Crystal, Space group, System, Theory, Remark, Result
"dissociative electron ionisation of isolated SnCl₂(OH) (products: SnCl₂, OH⁺, 2 e⁻)", -, -, ωB97M-V//ωB97X-D3(BJ), not checked against measurements, thermochemical threshold Eth(0 K) 14.81 eV
beta-Si3N4, P63/m, "C on Si's site next to interstitial H, net spin 1 μB at charge -2 and 0 μB at charge -3, in a metastable form at charge -3", DD-r²SCAN, "it has rearranged away from the named sites; one charge is never the lowest (negative U); such barriers missed their lab check, and real ones can be far lower", "electron capture barrier Eb (classical, CCD, initial charge state q = -2) 0.00 eV; Marcus-theory energy barrier to electron capture, initial charge -2 0.00 eV; hole capture barrier from Marcus theory (initial charge state -3) 1.17 eV"
adsorbed layer of CO on Si-terminated C54-TiSi₂(111), -, surface cell area 1.36 nm², rev-vdW-DF2, -, "WF at 0.7 per nm² 4.83 eV; adsorbate Bader charge, averaged over the adlayer, at 0.7 adsorbates/nm² -0.44 e; WF at 2.2 per nm² 5.05 eV; adsorbate Bader charge, averaged over the adlayer, at 2.2 adsorbates/nm² -0.43 e; WF at 4.4 per nm² 5.29 eV; adsorbate Bader charge, averaged over the adlayer, at 4.4 adsorbates/nm² -0.41 e"
bare Rh(111) surface, -, "Al atom (bonded to 3 Cl, and to 3 Rh of the surface) of intact adsorbed AlCl3, coverage = 1.01/nm2", RPBE ΔSCF on r²SCAN+rVV10 geometries, "its lab check passed, but had no case like this; its calibration, in a metal, may not carry over; at best metastable, as a reacted form is lower", Fermi-referenced Al 2p3/2 XPS binding energy calibrated to a single measured peak 73.54 eV